Q: What does r²SCAN+rVV10 with HSE06 band edges give for the hexagonal Zr(10-11)/orthorhombic BaCl2(101) interface (remark: this method failed a lab check: a barrier's change between two metals on one substrate)?
A: The electron barrier is 0.81 eV and the hole barrier is 5.44 eV.

Task: estimate the r²SCAN+rVV10 with HSE06 band edges result for Y2SiO5(−111) with a Ni(111) overlayer.
Answer: electron barrier 3.28 eV

Task: estimate the HSE06 with spin–orbit coupling result for GaAsSb (Sb content 25%)/GaAsP (P content 37.5%), coherently strained to (001)-oriented GaAs.
Answer: electron barrier from the first layer into the second 0.178 eV, hole barrier from the first layer into the second 0.486 eV, calculated first layer's gap 0.941 eV and calculated second layer's gap 1.605 eV

Q: What does r²SCAN give for S_Ge or S_Si substitutional defect at the NiSi0.5Ge0.5(10-1)/Si0.5Ge0.5(111) interface (0.94·10¹⁴ at./cm²) (remark: another sort of site lies lower; an idealized interface; this method failed its lab check)?
A: The segregation energy (from the interior of Si0.5Ge0.5) is -2.97 eV, the segregation energy (from the interior of NiSi0.5Ge0.5) is -1.81 eV and the shift of the electron barrier (doped less clean) is -0.06 eV.

Q: What does r²SCAN give for La in place of Co at the interface of CoSi2(001) on Si(001), sevenfold (1.69×10¹⁴ per cm²) (remark: another sort of site lies lower; the contact is strongly strained; an idealized interface; this method failed its lab check)?
A: The segregation energy (from the interior of CoSi2) is -5.19 eV.

Q: What does r²SCAN give for TiSi2 on Si(111), with segregated Al?
A: The interface energy is 1.28 J/m².

Q: What does r²SCAN give for TaB on Si(001)?
A: The interface energy is 2.05 J/m².

Q: What does r²SCAN with hybrid band edges give for a GaAs channel with an a-GaO1.29N0.14 dielectric (remark: a learned potential made the glass; this method failed its lab check)?
A: The electron barrier is -0.287 eV and the hole barrier is 3.343 eV.